Simulation summary

PdSeS in P21 by r2SCAN+rVV10 → mean atomic volume 20.6 A^3/atom
LiNiCoO3 in C2/m by r2SCAN+U → net magnetization 0.00 μB/atom